Simulation summary

According to r2SCAN with HSE06's shift, non-crystalline silver-arsenic-sulfur (17 at.% Ag, 33 at.% As and 50 at.% S) (remark: a learned potential made the glass; this method failed a lab check: Tauc gap, between like materials) has a calculated Tauc gap of 1.461 eV.
At the r2SCAN with HSE06's shift level, non-crystalline Nb-Ti-Te-O (cation ratio Nb:Ti:Te = 47:34:19) (remark: a learned potential made the glass) shows a calculated Tauc gap of 3.941 eV and a refractive index at 633 nm of 2.250.
According to r2SCAN with HSE06's shift, non-crystalline germanium-tellurium-sulfur (19 at.% Ge, 22 at.% Te and 59 at.% S) (remark: a learned potential made the glass; this method failed a lab check: Tauc gap, between like materials) has a calculated Tauc gap of 1.432 eV.
According to r2SCAN with HSE06's shift, non-crystalline Al-Y-Hf-O (cation ratio Al:Y:Hf = 50:39:11) (remark: a learned potential made the glass) has a calculated Tauc gap of 5.815 eV and a refractive index at 633 nm of 1.854.
According to r2SCAN with HSE06's shift, non-crystalline Ta-Si-Te-O (cation ratio Ta:Si:Te = 64:19:17) (remark: a learned potential made the glass) has a calculated Tauc gap of 4.456 eV and a refractive index at 633 nm of 1.962.
According to r2SCAN with HSE06's shift, amorphous Si75P17Mg8 oxide (remark: a learned potential made the glass) has a calculated Tauc gap of 7.186 eV and a refractive index at 633 nm of 1.478.
At the r2SCAN with HSE06's shift level, amorphous Si66Y27Mg7 oxynitride with 30% N (remark: a learned potential made the glass) shows a calculated Tauc gap of 5.107 eV and a refractive index at 633 nm of 1.806.
At the r2SCAN with HSE06's shift level, amorphous Si68Sr20Al12 oxide (remark: a learned potential made the glass) shows a calculated Tauc gap of 6.754 eV and a refractive index at 633 nm of 1.546.